Computed values

We ran r²SCAN+rVV10 on HfN(100) (Fm$\bar{3}$m) on top of PtP$_2$(110) (Pa$\bar{3}$) and found that its shortest distance across is 2.34 Å and its interface dipole is -3.05 eV.